First-principles data

Within MACE-MPA-0 (machine-learned potential), rhombohedral ZnCdGaAl3O8 (R3m, no. 160) (remark: without LO-TO splitting) is found to have a top optical phonon of 760 cm⁻¹.